a-HfO₂ with a surface OH coverage of 6.7 per nm², reaction AlMe3 → AlMe2* + Me* (AlMe3 = trimethylaluminium), in-plane cell area 1.19 nm² / r2SCAN+rVV10 (remark: one patch of a glass that a learned potential made) / Bader charge of the reacting Hf atom at the transition state 2.67 e / Bader charge of the reacting O atom at the transition state -1.31 e / Bader charge of the reacting Al atom at the transition state 2.43 e / Bader charge of the reacting C atom at the transition state -0.74 e